Computed values

formula & space group & system & method & remark & result \\
\hline
O-terminated TiN(111) (1 ML of O on the sites of the next N layer, with H on one third of the O atoms) & - & surface Ti atom (bonded to 3 O, and to 2 F of the adsorbate; 1.0 Å above the adsorbate-free surface's top heavy atom) beside reacted XeF2 (split into Xe (with no bond to the surface) and 2 × F (on Ti)), adsorbed at a surface density of 1.08 × 10¹⁴ per cm² & RPBE ΔSCF on r2SCAN+rVV10 geometries & its lab check passed, but had no case like this; an idealized termination; its calibration, in a metal, may not carry over; other products may be lower & titanium 2p3/2 electron binding energy below the Fermi level after calibration against a single experimental peak 456.35 eV \\
O-enriched TiN(001)/monoclinic HfO2(010)/TiN(001) heterostructure (O excess of 3.7 nm⁻²) & - & N atom (bonded to 5 Ti at 2.02 to 2.13 Å; 2.7 Å from the defect's centre; 2.3 Å into the electrode from the electrode's outer plane) at Si on Ti's site (0.4 Å outside the electrode's outer plane) in a stack & LAK ΔSCF on r2SCAN geometries & atoms' shifts narrowly missed their lab check; one small model of the interface & N 1s CEBE (zero at EF, scale calibrated to one measured line) 396.51 eV; N 1s CLS vs. the average BE in the defect-free electrode interior -0.58 eV \\
rhodium & Fm-3m & substitutional titanium (Ti_{Rh}) & r2SCAN + defect scattering theory & - & specific residual resistivity (dilute limit) 2.58 μΩ cm per at.% \\
β-silicon nitride & - & carbon-oxygen pair (C_{N}–O_{i}), charge +1, Cs symmetry, local vibrational mode: the highest of 2, mainly a stretch of O-C & PBEsol at r2SCAN's lattice & - & harmonic frequency 1662 1/cm \\
OH-terminated amorphous InGaZnO4 (6.9 OH/nm²) & - & reaction O-H* + ZnEt2 → O-ZnEt* + C2H6 (first ligand exchange), lateral cell area of 1.16 nm² & HSE06-D3(BJ)//r2SCAN+rVV10 & not checked against measurements; one patch of a glass that a learned potential made & energy of adsorption before reaction, with negative values for bound states -1.27 eV; reaction energy after desorption of the gaseous product, relative to the separated reactants -1.49 eV; overall reaction energy at the best site found, separated reactants to separated products -1.66 eV; reaction energy excluding product desorption (separated reactants to adsorbed products) -1.86 eV; energy of desorption of the gaseous product 0.37 eV \\
the reaction CCHCHO* + O* → CCHCO* + OH* on Ru(0001) & - & - & optB88-vdW//rev-vdW-DF2 & the same calculation in rev-vdW-DF2 missed its lab check & transition-state energy relative to the separately adsorbed reactants 1.82 eV \\
one Sb atom on free-standing monolayer 1H-WS2 with a vacancy of one W and three of its S neighbours (cut from the upper face) & - & - & r2SCAN+rVV10 & this method missed its lab check & binding energy at the most stable site, relative to the free atom (positive = bound) 2.52 eV; transition-state energy for penetration relative to the free atom -1.09 eV; energy at the most stable site relative to bulk Sb 0.27 eV; formation energy of the pass-through transition state, referenced to bulk Sb 1.70 eV; most favourable site energy, adatom on the perfect sheet taken as zero -2.28 eV; saddle-point energy for permeation through the sheet, relative to an adatom on the pristine sheet -0.86 eV \\
the gas-phase dissociative ionization e⁻ + Ga(NEt2)3 → Ga(NEt2)2 + NEt2⁺ (rearranged) + 2 e⁻ & - & - & PBE0-D3(BJ)//ωB97X-D3(BJ) & not checked against measurements & thermochemical threshold at 0 K 8.15 eV \\
IrH(PF3)4 + H → Ir(PF3)4 + H2 reaction with all species adsorbed on Al/Ir-terminated IrAl(110) & - & - & r2SCAN+rVV10//rev-vdW-DF2 & the same calculation in rev-vdW-DF2 missed its lab check; only an estimate, as no saddle converged & transition-state energy relative to the separately adsorbed reactants 2.20 eV \\
amorphous 3:1:2 indium-gallium-zinc oxide & - & Zn atom (bonded to 5 O at 1.93 to 2.26 Å), quenched sample no. 6, free of defects & HSE06 on r2SCAN geometries & such values missed their lab check; a learned potential made the glass & ⁶⁷Zn NMR quadrupolar coupling parameter C_Q 14.6 MHz \\
SiH3SiH2SiH2 adsorbed on the Si-terminated C54-TiSi2(111) surface precovered with 8.8 Si atoms/nm² & - & lateral cell area: 1.36 nm² & rev-vdW-DF2 & - & Bader charge on the adsorbate (net) 0.19 e; work function change upon adsorption, ΔΦ -0.25 eV; highest unscaled harmonic adsorbate frequency ω_max 2158 1/cm \\
(101) surface of α-cristobalite SiO2 with a single-silanol density of 4.9 nm⁻² & - & etch step (*O)3SiF + H2(g) → (*O)2SiHF + *OH (H2 breaking the Si-O back bond), 1.63 nm² slab model & transition-state theory on HSE06-D3(BJ)//r2SCAN+rVV10 with a ωB97M-V cluster correction & r2SCAN+rVV10 missed its lab check on barriers & common logarithm of the rate in s⁻¹ per empty site for crossing the barrier from the gas at 1 Torr and 25 °C -40.6; common logarithm of the rate in s⁻¹ per empty site for crossing the barrier from the gas at 1 Torr and 250 °C -21.5; common logarithm of the rate in s⁻¹ per empty site for crossing the barrier from the gas at 1 Torr and 600 °C -11.4 \\
amorphous 1:3:2 indium-gallium-zinc oxide & - & O atom (neighbours Ga at 1.87 Å (which has 3 O), Ga at 1.88 Å (5 O), Zn at 2.26 Å (5 O), Zn at 2.37 Å (5 O); 2.94 Å from the defect) at an O vacancy holding one H (charge 0; as H on metal; the missing O was bonded to 1 In and 2 Ga; nearest metals Ga at 1.6 Å, Ga at 1.9 Å, In at 2.5 Å, Zn at 3.3 Å and In at 3.5 Å) & HSE06 on r2SCAN geometries & a learned potential made the glass; it may ionize in a larger cell; this form is never the stable one in HSE06 & local s spin magnetization inside the PAW sphere 0.008 electrons; p spin population ρp inside the atom's PAW sphere 0.034 electrons \\
a shorted capacitor of polar (Pca21) Hf0.5Zr0.5O2 (001) between Si-ended MoSi2(001) electrodes & - & 8 cation planes thick, ordered alloy, tetragonal MoSi2 strained to fit the film, abrupt single-domain model, polarization counted from cubic fluorite, polarized from bottom to top, with one O moved from the film's outermost layer into the electrode at the bottom interface, one per 53 Å², neutral cell, planes counted from the interface that the polarization points away from & r2SCAN+rVV10 & not checked against measurements & N(EF) in cation plane 7 0.0085 per eV per cation; N(EF) in cation plane 8 0.11 per eV per cation \\
amorphous 1:1:4 indium-gallium-zinc oxide & - & Zn atom (bonded to 4 O; 2.47 Å from the defect) at an O vacancy (charge 0; the missing O was bonded to 1 In and 3 Zn; nearest metals Zn at 1.5 Å, Zn at 1.7 Å, In at 1.9 Å, Zn at 2.5 Å and Zn at 3.6 Å) & HSE06 on r2SCAN geometries & such values missed their lab check; a learned potential made the glass & ⁶⁷Zn NMR quadrupolar coupling parameter C_Q 28.7 MHz \\
α-alumina & R-3c & hydrogen-oxygen pair (H_{i}–O_{i}), charge -1, C1 symmetry, local vibrational mode: the 5th highest of 5 & DFT (r2SCAN) & may lie within the host's longitudinal optical band & modal KE fraction (O neighbour, 0.99 Å from defect H) 0.17; KE(defect O)/KE(mode) 0.16; fraction of the mode's kinetic energy on one O atom 2.14 Å from the defect O atom 0.12; fractional contribution to the mode kinetic energy from an O atom in the neighbourhood of the defect 0.09; KE(defect H)/KE(mode) 0.06; fraction of the mode's kinetic energy on one O atom 2.23 Å from the defect O atom 0.03 \\